| Formula | Symmetry | Method | Result |
|---|---|---|---|
| Nb2Cu3Zn | P63/mmc | DFT-r2SCAN | intraband plasma frequency 3.31 eV; rms band velocity at the Fermi level 2.84 ×10⁵ m/s; ρλ 14.6 ×10⁻¹⁶ Ω m²; lowest free-carrier plasma energy 2.94 eV; largest intraband plasma frequency 3.48 eV; resistivity scaling figure of merit ρλ for the best axis 12.9 ×10⁻¹⁶ Ω m² |
| Sc12Ni6In | Im-3 | DFT-r2SCAN | intraband plasma frequency 1.65 eV; rms band velocity at the Fermi level 1.55 ×10⁵ m/s; ρλ 31.2 ×10⁻¹⁶ Ω m²; spin polarization of the current -4 % |
| MnNi2AuN | P4/mmm | DFT-r2SCAN | intraband plasma frequency 2.90 eV; rms band velocity at the Fermi level 3.02 ×10⁵ m/s; ρλ 19.0 ×10⁻¹⁶ Ω m²; lowest free-carrier plasma energy 1.89 eV; largest intraband plasma frequency 3.30 eV; resistivity scaling figure of merit ρλ for the best axis 15.4 ×10⁻¹⁶ Ω m² |
| Sn2SbSe | P4mm | r²SCAN+rVV10 | intraband plasma frequency 5.04 eV; rms band velocity at the Fermi level 10.6 ×10⁵ m/s; ρλ 21.6 ×10⁻¹⁶ Ω m²; lowest free-carrier plasma energy 3.49 eV; largest intraband plasma frequency 5.66 eV; resistivity scaling figure of merit ρλ for the best axis 17.7 ×10⁻¹⁶ Ω m² |
| SrCaAl | Pnma | DFT-r2SCAN | intraband plasma frequency 1.76 eV; rms band velocity at the Fermi level 2.42 ×10⁵ m/s; ρλ 42.2 ×10⁻¹⁶ Ω m²; lowest free-carrier plasma energy 0.80 eV; largest intraband plasma frequency 2.58 eV; resistivity scaling figure of merit ρλ for the best axis 19.9 ×10⁻¹⁶ Ω m² |
| Sr3Y4S8 | C2/m | r²SCAN+rVV10 | intraband plasma frequency 3.38 eV; rms band velocity at the Fermi level 6.82 ×10⁵ m/s; ρλ 29.6 ×10⁻¹⁶ Ω m²; lowest free-carrier plasma energy 3.08 eV; largest intraband plasma frequency 3.61 eV; resistivity scaling figure of merit ρλ for the best axis 26.2 ×10⁻¹⁶ Ω m² |
| Ta7Mo | Cmmm | DFT-r2SCAN | intraband plasma frequency 7.10 eV; rms band velocity at the Fermi level 5.63 ×10⁵ m/s; ρλ 5.73 ×10⁻¹⁶ Ω m²; lowest free-carrier plasma energy 6.34 eV; largest intraband plasma frequency 7.57 eV; resistivity scaling figure of merit ρλ for the best axis 4.81 ×10⁻¹⁶ Ω m² |
| Pt6AgZn10 | P-31m | DFT-r2SCAN | intraband plasma frequency 5.60 eV; rms band velocity at the Fermi level 7.68 ×10⁵ m/s; ρλ 12.8 ×10⁻¹⁶ Ω m²; lowest free-carrier plasma energy 5.55 eV; largest intraband plasma frequency 5.70 eV; resistivity scaling figure of merit ρλ for the best axis 12.0 ×10⁻¹⁶ Ω m² |
| Sc2NiAs2 | P63/mmc | DFT-r2SCAN | intraband plasma frequency 2.06 eV; rms band velocity at the Fermi level 3.39 ×10⁵ m/s; ρλ 43.3 ×10⁻¹⁶ Ω m²; lowest free-carrier plasma energy 1.65 eV; largest intraband plasma frequency 2.23 eV; resistivity scaling figure of merit ρλ for the best axis 39.4 ×10⁻¹⁶ Ω m² |
| La3RhAuO | P21/m | DFT-r2SCAN | intraband plasma frequency 1.88 eV; rms band velocity at the Fermi level 2.59 ×10⁵ m/s; ρλ 39.5 ×10⁻¹⁶ Ω m²; lowest free-carrier plasma energy 1.47 eV; largest intraband plasma frequency 2.16 eV; resistivity scaling figure of merit ρλ for the best axis 31.5 ×10⁻¹⁶ Ω m² |
| Sc2IrPt | P4/mmm | DFT-r2SCAN | intraband plasma frequency 6.49 eV; rms band velocity at the Fermi level 8.15 ×10⁵ m/s; ρλ 9.84 ×10⁻¹⁶ Ω m²; lowest free-carrier plasma energy 5.11 eV; largest intraband plasma frequency 7.09 eV; resistivity scaling figure of merit ρλ for the best axis 8.26 ×10⁻¹⁶ Ω m² |
| La2YbPdPt2Sn3 | Amm2 | DFT-r2SCAN | intraband plasma frequency 2.00 eV; rms band velocity at the Fermi level 2.02 ×10⁵ m/s; ρλ 35.1 ×10⁻¹⁶ Ω m²; lowest free-carrier plasma energy 1.62 eV; largest intraband plasma frequency 2.43 eV; resistivity scaling figure of merit ρλ for the best axis 25.9 ×10⁻¹⁶ Ω m² |
| Ca2SnAs2 | P4/mbm | r²SCAN+rVV10 | intraband plasma frequency 3.12 eV; rms band velocity at the Fermi level 3.65 ×10⁵ m/s; ρλ 22.4 ×10⁻¹⁶ Ω m²; lowest free-carrier plasma energy 2.84 eV; largest intraband plasma frequency 3.26 eV; resistivity scaling figure of merit ρλ for the best axis 19.9 ×10⁻¹⁶ Ω m² |
| YCuAl3 | I4mm | DFT-r2SCAN | intraband plasma frequency 4.67 eV; rms band velocity at the Fermi level 7.79 ×10⁵ m/s; ρλ 18.9 ×10⁻¹⁶ Ω m²; lowest free-carrier plasma energy 3.89 eV; largest intraband plasma frequency 5.01 eV; resistivity scaling figure of merit ρλ for the best axis 17.6 ×10⁻¹⁶ Ω m² |
| Mg4AuZn | I422 | DFT-r2SCAN | intraband plasma frequency 6.70 eV; rms band velocity at the Fermi level 10.7 ×10⁵ m/s; ρλ 12.3 ×10⁻¹⁶ Ω m²; lowest free-carrier plasma energy 6.70 eV; largest intraband plasma frequency 6.71 eV; resistivity scaling figure of merit ρλ for the best axis 12.2 ×10⁻¹⁶ Ω m² |
| Sr5Rh19P12 | P-62m | DFT-r2SCAN | intraband plasma frequency 1.44 eV; rms band velocity at the Fermi level 1.37 ×10⁵ m/s; ρλ 38.8 ×10⁻¹⁶ Ω m²; lowest free-carrier plasma energy 1.01 eV; largest intraband plasma frequency 2.05 eV; resistivity scaling figure of merit ρλ for the best axis 20.3 ×10⁻¹⁶ Ω m² |
| Ca2AgAu4Ga3 | P-4m2 | DFT-r2SCAN | intraband plasma frequency 5.58 eV; rms band velocity at the Fermi level 7.98 ×10⁵ m/s; ρλ 13.1 ×10⁻¹⁶ Ω m²; lowest free-carrier plasma energy 4.64 eV; largest intraband plasma frequency 6.00 eV; resistivity scaling figure of merit ρλ for the best axis 11.2 ×10⁻¹⁶ Ω m² |
| LaPtZn2 | Cmcm | DFT-r2SCAN | intraband plasma frequency 3.74 eV; rms band velocity at the Fermi level 4.95 ×10⁵ m/s; ρλ 18.5 ×10⁻¹⁶ Ω m²; lowest free-carrier plasma energy 2.92 eV; largest intraband plasma frequency 4.61 eV; resistivity scaling figure of merit ρλ for the best axis 12.9 ×10⁻¹⁶ Ω m² |
| La3Pd4Ge2Si2 | Immm | DFT-r2SCAN | intraband plasma frequency 3.37 eV; rms band velocity at the Fermi level 3.64 ×10⁵ m/s; ρλ 17.6 ×10⁻¹⁶ Ω m²; lowest free-carrier plasma energy 2.69 eV; largest intraband plasma frequency 3.80 eV; resistivity scaling figure of merit ρλ for the best axis 13.6 ×10⁻¹⁶ Ω m² |
| BaPt2Ga3 | Cmcm | DFT-r2SCAN | intraband plasma frequency 3.38 eV; rms band velocity at the Fermi level 4.78 ×10⁵ m/s; ρλ 22.7 ×10⁻¹⁶ Ω m²; lowest free-carrier plasma energy 3.31 eV; largest intraband plasma frequency 3.47 eV; resistivity scaling figure of merit ρλ for the best axis 19.6 ×10⁻¹⁶ Ω m² |
| Mn2Rh3Ga | Cmmm | DFT-r2SCAN | intraband plasma frequency 3.15 eV; rms band velocity at the Fermi level 3.91 ×10⁵ m/s; ρλ 21.0 ×10⁻¹⁶ Ω m²; lowest free-carrier plasma energy 1.78 eV; largest intraband plasma frequency 3.80 eV; resistivity scaling figure of merit ρλ for the best axis 15.5 ×10⁻¹⁶ Ω m² |
| GdPdCd | P-62m | DFT-r2SCAN | intraband plasma frequency 3.42 eV; rms band velocity at the Fermi level 4.08 ×10⁵ m/s; ρλ 18.8 ×10⁻¹⁶ Ω m²; lowest free-carrier plasma energy 3.00 eV; largest intraband plasma frequency 4.13 eV; resistivity scaling figure of merit ρλ for the best axis 13.1 ×10⁻¹⁶ Ω m² |
| Ca2LaCu9 | R-3m | DFT-r2SCAN | intraband plasma frequency 3.61 eV; rms band velocity at the Fermi level 3.98 ×10⁵ m/s; ρλ 16.8 ×10⁻¹⁶ Ω m²; lowest free-carrier plasma energy 3.43 eV; largest intraband plasma frequency 3.97 eV; resistivity scaling figure of merit ρλ for the best axis 15.1 ×10⁻¹⁶ Ω m² |
| Sc4Ru5Sn | P4/mmm | DFT-r2SCAN | intraband plasma frequency 5.64 eV; rms band velocity at the Fermi level 6.00 ×10⁵ m/s; ρλ 10.2 ×10⁻¹⁶ Ω m²; lowest free-carrier plasma energy 3.93 eV; largest intraband plasma frequency 6.32 eV; resistivity scaling figure of merit ρλ for the best axis 8.32 ×10⁻¹⁶ Ω m² |